Mg2HfTiN4 (space group P2/m), +0.5% uniaxial strain along [001] by PET-OMAD-S (machine-learned potential) → volume 10.4 Å3/atom